DFT results

Compound  Symmetry  Case  Theory  Remark  Result
Mn₂InB₂ (manganese indium boride)  Cmmm  -  HISS  -  frequency of the lowest Γ-point optical mode (negative values denote imaginary frequencies) 101.8 cm-1
TlLaSTe  R3m  -  GGA-PBEsol  -  bulk modulus B 35 GPa
Rb₂VCl₃F  Immm  under uniaxial strain of +1.6% in the [001] direction  HSE  not the ground state  frequency of the lowest Γ-point optical mode (negative values denote imaginary frequencies) 47.69 cm-1
CoNiCu4  P4/mmm  -  optPBE-vdW  -  total magnetic moment per atom 0.3 μB/atom
PdHgS₂ (palladium mercury sulfide)  P3m1  lattice parameters set to PtHgS₂ values  GW (G₀W₀@HSE06)  -  computed direct band gap 1.392 eV
In₃Al₂P₄Sb  Imm2  +1.6% uniaxial deformation along [100], cell otherwise fixed  SevenNet-0 (machine-learned potential)  -  strain energy per atom 1.936 meV/atom; applied uniaxial stress (σ > 0 for tension) 1.492 GPa
LiTiRuAs (lithium titanium ruthenium arsenide)  F4̄3m  -  r²SCAN  -  volume per atom 14 Å^3/atom
Na2TaNbO6  Imm2  -  HSE  -  computed bandgap energy 3.6 eV
Ba2La2O2SeS2  C2/m  -  r2SCAN+D3(BJ)-ATM  doubtful: it includes the strain energy of another functional's geometry  mixing enthalpy with respect to C2/m Ba₂La₂O₂S₃ and C2/m Ba₂La₂O₂Se₃ 20.11 meV/atom
ScAuTe2  R3m  -  MACE-MPA-0 (machine-learned potential)  -  C44 13.23 GPa; Hill-averaged Poisson ratio 0.366; longitudinal acoustic velocity (polycrystalline average) 3.164 km s⁻¹; shear sound speed (polycrystalline) 1.454 km s⁻¹; Debye temperature (elastic) 158.1 K
Sc₄AsP₂Te  Cmmm  -  PET-OMat-S (machine-learned potential)  without LO-TO splitting  maximum zone-center phonon frequency (no LO-TO splitting) 292 cm-1
Sn₃SiGe₄  Cm  -  r²SCAN  -  frequency of the lowest Γ-point optical mode (negative values denote imaginary frequencies) 38.82 cm-1
CsRbSbF₅  Amm2  -1.6% biaxial strain parallel to (100)  r²SCAN  -  strain energy per atom 1.007 meV/atom; average in-plane stress (tensile positive) -0.518 GPa
TlVF₆ (thallium vanadium fluoride)  R3̄m  -  MGGAC  -  electron effective mass 3.51 m₀
MgZn₅S₅Se  Cm  -  DFT-LDA  doubtful: it includes the strain energy of another functional's geometry  formation energy from the elements -0.9 eV atom⁻¹
Zr4WCr  P4/mmm  -  HSE  without LO-TO splitting  maximum zone-center phonon frequency (no LO-TO splitting) 184 cm-1